1. non-crystalline In–Ga–Zn oxide with [In]:[Ga]:[Zn] = 1:2:1, O atom (bonded to 2 Ga and 1 Zn; to 3 Ga and 1 Zn without the defect; 1.68 Å from the defect) at an O vacancy with two H 2.2 and 4.7 Å away (charge +2; as one H on metal and a hydroxyl; the missing O was bonded to 2 In, 1 Ga and 1 Zn; the metals nearest to the vacant site are Zn at 2.0 Å, Ga at 2.1 Å, In at 2.5 Å, In at 2.9 Å and Ga at 3.2 Å): HSE06 on r²SCAN geometries (remark: such values missed their lab check; a learned potential made the glass) quadrupole coupling C_Q of ¹⁷O 6.03 MHz
2. adsorbed acetylacetonato complex Rh(C₂H₄)(acac) on Rh(100), acac: acetylacetonate: r²SCAN+rVV10//rev-vdW-DF2 (remark: the same calculation in rev-vdW-DF2 missed its lab check) formation energy (against Rh(s), CH4(g), H2O(g) and H2(g)) 5.52 eV
3. uncovered Pd(111) surface, reaction NH3 → NH2* + H* (dissociative adsorption), 1.05 nm² supercell: r²SCAN+rVV10 (remark: r2SCAN+rVV10's magnetism here may be an artefact) H-N distance at the transition state (a bond that the reaction breaks) 1.77 Å, lower bound on the transition state's imaginary frequency 786 cm-1
4. Ti(N(CH3)2)2Cl2 adsorbed on Al-terminated γ-TiAl(110) precovered with 6.6 H per nm², 1.37 nm² cell: r²SCAN+rVV10//rev-vdW-DF2 (remark: the same calculation in rev-vdW-DF2 missed its lab check on clean surfaces; the energy of spin polarization is rev-vdW-DF2's; the layer rearranges into a lower form than its reference; the slab's lower magnetic state isn't used) adsorption energy (negative if bound) -2.85 eV, change in adsorption energy from the clean surface (positive if weaker) -0.34 eV
5. AlN(101̄0) fully covered with Al-NH₂ and N-H groups (one NH₂ per top Al, one H per top N), W atom (in F5W; bonded to 5 F, and to 2 N of the surface) of reacted WF6 (split into F5H2NW (with NH2 from the slab, on N) and F (on Al)), adsorbed at an areal density of 1.08/nm²: r²SCAN on r²SCAN+rVV10 geometries (remark: other products may be lower) Bader charge of W (ground state) 3.19 e
6. NH₂ added to a Si dangling bond backed by two N and one O, near the interface between Si₂N₂O and the (001) face of Si, distance from interface 2 into the amorphous Si₂N₂O: 3.4 Å: HISS (remark: one site in one model; shallow levels aren't counted; a lower structure may be missing; the passivant also bonds to other atoms) stable charge across the gap of Si 0.00 e
7. alpha-Al2O3 in R-3c, C on Al's site next to a vacancy of O, net spin 1 μB at charge -2 and 0 μB at charge -3, in a metastable form at charge -2: DD-r²SCAN (remark: it has rearranged away from the named sites; the same atoms are lower as another defect; one charge is never the lowest (negative U); a lower electronic state was found; such values missed their lab check) vertical emission energy if radiative (electron capture at charge -2) 1.15 eV, vertical photoionization energy (hole release from charge -2) 9.00 eV
8. α-cristobalite SiO2(101) with 4.9 single silanols per nm², P atom (in C2H6O3P; bonded to 3 O, and to O of the surface) of the adsorbed product of the step O-H* + PO(OMe)3 → O-PO(OMe)2* + MeOH, coverage 0.61 per nm²: HSE06 ΔSCF on r²SCAN+rVV10 geometries (remark: its lab check passed, but had no case like this; the product may have lower forms) core-level P 2p3/2 binding energy (from the vacuum level of the adsorbate-free surface, calibrated to one measured line) 140.36 eV
9. hydrogenated amorphous silicon, with 10% H (modelled as H12Si108), reaction Si-H + CH3OH → Si-OCH3 + H2 of one molecule with one Si-H bond, at one 1.5 Å bond picked as typical, with the attacked Si bonded to H at 1.50, Si at 2.38, Si at 2.39 and Si at 2.41 Å, and the leaving H to 1 Si: r²SCAN on r²SCAN+rVV10 geometries (remark: barely checked against measurements; a learned potential made the glass; probably about 0.2 eV too low, to judge by coupled cluster on molecules) activation barrier (from the molecule's lowest state beside the bond) 2.50 eV
10. 3C-SiC (F-43m) with Se on 6.25% of the C sites (3.0×10²¹ cm⁻³), periodic array of neutral dopants, at the undoped r2SCAN lattice, no spin-orbit coupling: r²SCAN (remark: not checked against measurements) Fermi level above the conduction band edge (undoped host with as many electrons in jellium) 1.413 eV
11. non-crystalline In–Ga–Zn oxide with [In]:[Ga]:[Zn] = 2:3:1, In atom (bonded to 5 O; 2.68 Å from the defect) at interstitial H (charge -1; as a hydroxyl; nearest metals Zn at 2.4 Å, Ga at 2.6 Å, In at 2.7 Å, In at 2.8 Å and Ga at 3.0 Å): r²SCAN (remark: not checked against measurements; a learned potential made the glass; it may ionize in a larger cell; metals trap two of the electrons, and in HSE06 such forms are almost never as stable as charge +1; without the cell's charged background, about 0.2 eV higher per unit of positive charge; with the core hole its sign may differ) initial-state In 1s binding-energy shift (relative to its element's mean in the defect-free film) -0.28 eV, initial-state In 1s binding-energy shift (relative to the same atom without the defect) 0.02 eV
12. gaseous CHF2Br, name: bromodifluoromethane: G0W0@ωB97X-D3(BJ)//ωB97X-D3(BJ) (remark: not checked against measurements) binding energy of occupied level 9 (counted from the highest, with levels of like energy grouped) 20.1 eV, binding energy of occupied level 10 (counted from the highest, with levels of like energy grouped) 23.2 eV, binding energy of occupied level 11 (counted from the highest, with levels of like energy grouped) 26.3 eV, binding energy of occupied level 12 (counted from the highest, with levels of like energy grouped) 38.4 eV, binding energy of occupied level 13 (counted from the highest, with levels of like energy grouped) 40.2 eV
13. Pb-doped InGaZnO₄ (R3m, 25% of In sites substituted, 3.1×10²¹ cm⁻³), non-SOC calculation, crystal with distinct Ga and Zn layers, ordered array of charge-neutral dopants, undoped lattice constants from r2SCAN: TASK on r²SCAN geometries (remark: not checked against measurements; its carriers are neither clearly free nor bound) computed mean energy of the minority-spin Pb s level in the gap (above the valence band edge) 2.21 eV, computed bottom of the minority-spin Pb s level in the gap (above the valence band edge) 1.40 eV, computed top of the minority-spin Pb s level in the gap (above the valence band edge) 2.49 eV, filling of the minority-spin Pb s level in the gap 18 %, share on Pb of the minority-spin Pb s level in the gap 38 %
14. MgO in Fm-3m, Li on Mg's site, charge +1, spin 1, about Cs symmetry, nucleus: Mg with 6 O at 2.01 to 2.23 Å, 2.23 Å from the atom with the most spin, mean of 2 alike: DD-PBE0 on HSE06 geometries (remark: HSE06, which gave the structure, may spread the hole too far) quadrupole coupling eQVzz/h of ²⁵Mg 6.16 MHz, net spin on the atom (in its Voronoi cell) 0.005 electrons
15. bare wurtzite ZnO(101̄0), ordered monolayer of the phosphonic acid C11H23O3P (R-PO(OH)2 → RPO3H* + H*, R = undec-10-enyl, H* on a surface anion), 2.98 molecules/nm², 1 per cell: rev-vdW-DF2 (remark: this kind of calculation missed its lab check) monolayer thickness (from the uncoated surface's top atom to the molecules', not counting H) 11.3 Å
16. bare rutile TiO2(110), ordered monolayer of the alcohol C8H18O (R-OH → RO* + H*, R = octyl, H* on a surface anion), 3.49 molecules per nm², 2 per cell: rev-vdW-DF2 (remark: sensitive to the slab's thickness; protons moved, so the layer isn't quite the equation's product) number of gauche bonds in the tails 0 per cell, mean number of bonds to the surface 1 per molecule, mean bond length from the molecule's O to the surface's Ti 2.06 Å
17. Hf1 O4 Zr1 in Pc, oxygen-site carbon, O position, neighbour shell 2 Hf + 2 Zr averaging 2.19 Å, spin moment 0 μB at q = +4, 1 μB at q = +3, metastable at q = +4: HISS (remark: it has rearranged away from the named sites; such values missed their lab check) vertical emission energy if radiative (electron capture at charge +4) 1.84 eV, vertical photoionization energy (electron release from charge +3) 5.09 eV
18. reaction Co(iPr-amd)2* → Co(CH3CH(CH3)NC(CH2)NCH(CH3)CH3)(iPr-amd)* + H* on Si-terminated CoSi2(111) precovered with 2.0 N(CH3)2 per nm², 1.49 nm² cell, iPr-amd: N,N'-diisopropylacetamidinate: harmonic transition-state theory on RPBE//rev-vdW-DF2 (remark: may be too fast, as any rise to the separated fragments isn't counted; may be bound too weakly, as this method favours another spin; the reactant is unbound in this method, so this means little) log10 of the forward rate constant in s⁻¹ (200 °C) -9.9, log10 of the forward rate constant in s⁻¹ (300 °C) -6.2, log10 of the forward rate constant in s⁻¹ (400 °C) -3.5
19. InSb (F-43m) with Cd on 6.25% of the In sites (9.0×10²⁰ cm⁻³), periodic array of neutral dopants, at the undoped r2SCAN+rVV10 lattice, no spin-orbit coupling: TASK on r²SCAN geometries (remark: not checked against measurements) number of free holes per dopant 1
20. amorphous In-Ga-Zn oxide (In:Ga:Zn = 1:4:1), O atom (neighbours Ga at 1.81 Å (which has 4 O), In at 2.08 Å (5 O), In at 2.15 Å (6 O); 2.93 Å from the defect) at an O vacancy holding one H (charge -1; as H on metal; the missing O was bonded to 1 In, 2 Ga and 1 Zn; nearest metals Zn at 2.1 Å, In at 2.2 Å, Ga at 2.2 Å, Ga at 2.8 Å and Zn at 3.1 Å): LAK ΔSCF on r²SCAN geometries (remark: not checked against measurements; a learned potential made the glass; it may ionize in a larger cell; metals trap two of the electrons, and in HSE06 such forms are almost never as stable as charge +1; without the cell's charged background, about 0.2 eV higher per unit of positive charge) core-level O 1s binding-energy shift (relative to its element's mean in the defect-free film) -0.90 eV
21. a shorted capacitor of tetragonal (P4mm) BaTiO3 (001) between O-ended IrO2(110) electrodes, 11 cation planes thick, ending in BaO, rutile IrO2 strained to fit the film, single domain, polarity named as it started, at the interface that the polarization points toward: r²SCAN+rVV10 (remark: not checked against measurements; the film didn't stay uniform, so its phase and any polarization are only the starting ones; an interface reacted) areal density of contacts from the film's O to the electrode's Ir 1.3 per nm², shortest length of contacts from the film's O to the electrode's Ir 1.97 Å, mean length of contacts from the film's O to the electrode's Ir 1.97 Å, areal density of contacts from the film's Ba to the electrode's O 12.7 per nm², shortest length of contacts from the film's Ba to the electrode's O 2.55 Å, mean length of contacts from the film's Ba to the electrode's O 2.92 Å
22. silicon vacancy close to the Si(111)/SiO₂ interface, site with 4 bonded Si neighbours, 7.8 Å into Si from interface 2: HSE06 (remark: one site in one model; a nearby site is lower; a lower state of another sort isn't counted; this method missed its lab check) effective correlation energy U (charge +1) 0.07 eV, effective correlation energy U (charge 0) 0.83 eV, effective correlation energy U (charge -1) 0.20 eV
23. Si₀.₅Ge₀.₅(100)-(2×1) with one H per dimer atom, etch step H2O2(g) → H2O (near the surface, with no covalent bond to it) + O (on the site's own Ge and its neighbour Si), with the surface's Ge-Si (the named bond) parted (the first reaction of H2O2 near the Ge-Si dimer bond of (*Si)2(*SiH)GeH), near the site: one Si atom starts bonded to H at 1.49, Ge at 2.38, Ge at 2.39, Ge at 2.44 Å, 1.22 nm² cell: transition-state theory on r²SCAN+rVV10 (remark: this method missed its lab check on barriers; another bond may react more easily; one random arrangement of the alloy) log10 of the rate of crossing the barrier in s⁻¹ (from the gas at 1 Torr, per free site, 25 °C) -5.0, log10 of the rate of crossing the barrier in s⁻¹ (from the gas at 1 Torr, per free site, 250 °C) -1.8, log10 of the rate of crossing the barrier in s⁻¹ (from the gas at 1 Torr, per free site, 600 °C) 0.1, log10 of the rate constant of crossing the barrier in s⁻¹ (from the adsorbed state, 25 °C) 1.0, log10 of the rate constant of crossing the barrier in s⁻¹ (from the adsorbed state, 250 °C) 5.7, log10 of the rate constant of crossing the barrier in s⁻¹ (from the adsorbed state, 600 °C) 8.1
24. N_O defect near the interface between amorphous HfO₂ and the amorphous SiO₂ beneath it, layer: amorphous HfO₂, distance from interface 1: 1.3 Å, bonded atoms: 3 Hf: HSE06 (remark: one site in one model; includes a wider rearrangement of the stack; this method missed its lab check) transition level above valence band of amorphous HfO2 (+2/-1) 2.18 eV, transition level below conduction band of amorphous HfO2 (+2/-1) 3.38 eV, transition level above valence band of amorphous SiO2 (+2/-1) 2.99 eV, transition level below conduction band of amorphous SiO2 (+2/-1) 4.48 eV
25. sinoite (Si₂N₂O), silicon-site vanadium, charge -1, spin 1, about C1 symmetry, nucleus: Si with 1 O at 1.63 Å and 3 N at 1.67 to 1.74 Å, 3.0 Å from the atom with the most spin: HSE06 (remark: the isotropic part lacks core polarization) isotropic ²⁹Si hyperfine coupling a -11.0 MHz, axial ²⁹Si hyperfine coupling b (A∥ = a + 2b) -0.82 MHz
26. the transition state of the gas-phase silylation Cu(hfac)(cod) + SiH4 → Cu(SiH3)(cod) + Hhfac, singlet path; Hhfac: hexafluoroacetylacetone (enol), cod: 1,5-cyclooctadiene, hfac: hexafluoroacetylacetonate: ωB97X-D3(BJ) magnitude of the imaginary frequency 1157 cm-1, Cu-H distance (additional bond between the two reactants) 1.80 Å, Cu-H Mayer bond order (additional bond between the two reactants) 0.17, total Hirshfeld charge on the first reactant's atoms 0.20 e
27. Ru in P6₃/mmc, Cu-H pair (Cu on Ru's site and interstitial H), 96 atoms in the defect-free supercell: PBEsol on rescaled r²SCAN geometries (remark: not checked against measurements) binding energy (of the most stable configuration found, positive if they attract) 0.058 eV
28. O4 Si1 Zr1 in I4₁/amd, hydrogen in an interstitial position, total magnetization (μB): 0 for q = +1, 1 for q = 0: r²SCAN (remark: one charge is never the lowest (negative U); such energies were too low in their lab check) vertical photoionization energy (electron release from charge 0) 0.83 eV, vertical emission energy if radiative (hole capture at charge 0) 4.41 eV
29. monoclinic ZrO₂ in P2₁/c, chlorine-yttrium pair (Cl_O–Y_Zr), O site (3 × Zr, 2.05–2.16 Å), q = 0: r²SCAN Bader charge of O (one atom 4.9 Å from the defect's centre) -1.34 e
30. Mo1 Si2 in I4/mmm, silicon-site scandium, Δμi ≤ 0 and vacancy E_f ≥ 0 as the only bounds on the rich limits, no limits from other compounds: r²SCAN (remark: not checked against measurements; may not be converged with the cell's size) solution energy (Mo-rich, Sc from bulk Sc) 0.39 eV, solution energy (Si-rich, Sc from bulk Sc) 1.09 eV
31. amorphous In-Zn-O with In:Zn = 1:3, O atom (neighbours In at 2.16 Å (which has 5 O), In at 2.21 Å (5 O), In at 2.32 Å (5 O), Zn at 2.48 Å (5 O); 1.65 Å from the defect) at an O vacancy (charge +2; the missing O was bonded to 3 In and 1 Zn; nearest metals In at 2.0 Å, Zn at 2.3 Å, In at 2.4 Å, In at 2.7 Å and In at 3.5 Å), 1 eV smearing, energy calibration from the experimental ZnO peak position: r²SCAN with half a core hole (remark: such values missed their lab check; a learned potential made the glass; includes a lasting rearrangement of the glass) onset of the O K-edge absorption (where the cross-section reaches 0.25 Mb) 530.69 eV, centroid of the O K-edge absorption (over 528 to 548 eV) 537.48 eV, peak energy of the O K-edge absorption (1st of 3 peaks) 532.2 eV, peak energy of the O K-edge absorption (2nd of 3 peaks) 534.8 eV, peak energy of the O K-edge absorption (3rd of 3 peaks) 537.9 eV
32. MoCp2Cl2 adsorbed on Mo(110) precovered with 11.4 Si per nm², supercell area of 1.75 nm²: r²SCAN+rVV10//rev-vdW-DF2 (remark: the same calculation in rev-vdW-DF2 missed its lab check on clean surfaces; the surface itself rearranges) adsorption energy (negative if bound) -1.48 eV